First-principles data

Within r2SCAN, monoclinic MgCdP₂O₇ in C2 is found to have a hole mass (at 23° from [101]) of 1.1 m_e, a hole mass (along b) of 3.2 m_e and a hole mass (along [10−1]) of 5.8 m_e.

Within r2SCAN, trigonal TlCaIO₆ in P-31c is found to have a hole mass (in the ab plane) of 11 m_e and a hole mass (along c) of 7.1 m_e.

Within r2SCAN+rVV10, monoclinic Cs₂SiTe₂S in C2/m is found to have a hole mass (along b) of 0.85 m_e, a hole mass (at 8° from the normal to the ab plane) of 2.2 m_e and a hole mass (at 8° from a) of 6.5 m_e.

triclinic C₁₂H₂₂Se₂Si₂ in P-1 was studied in r2SCAN+rVV10, where its hole mass (at 7° from c) equals 3.1 m_e and its hole mass (at 7° from the normal to the bc plane) equals 6.4 m_e.

Within r2SCAN, YVRh2Bi2 in Pmn21 is found to have a hole mass (along a) of 0.55 m_e, a hole mass (along c) of 0.92 m_e and a hole mass (along b) of 15 m_e.

trigonal KInZrF₆ in P-31c was studied in r2SCAN, where its hole mass (in the ab plane) equals 3.5 m_e and its hole mass (along c) equals 1.1 m_e.

Within r2SCAN, LiHg2AlS4 in I-4 is found to have a hole mass (in the ab plane) of 1.5 m_e and a hole mass (along c) of 1.4 m_e.

Within r2SCAN+rVV10, triclinic Tb₆NiBr₁₀ in P-1 is found to have a hole mass (at 10° from b) of 0.77 m_e, a hole mass (at 26° from the normal to the bc plane) of 1.9 m_e and a hole mass (at 12° from the normal to the ab plane) of 5.2 m_e.

pentahydroborite (CaB₂O(OH)₆·2H₂O) was studied in r2SCAN+rVV10, where its hole mass (at 7° from a) equals 9.1 m_e, its hole mass (at 8° from the normal to the ab plane) equals 20 m_e and its hole mass (at 12° from the normal to the ac plane) equals 42 m_e.

Sr4CaH10 in R-3m was studied in r2SCAN, where its hole mass (in the ab plane) equals 0.39 m_e and its hole mass (along c) equals 0.44 m_e.

Within r2SCAN+rVV10, orthorhombic Ba₂CaCl₆ in Immm is found to have a hole mass (along b) of 1.1 m_e, a hole mass (along a) of 1.9 m_e and a hole mass (along c) of 2.1 m_e.

HfO2 in C2/m was studied in r2SCAN, where its hole mass (at 13° from the normal to the bc plane) equals 1.3 m_e, its hole mass (along b) equals 2.3 m_e and its hole mass (at 13° from c) equals 7.5 m_e.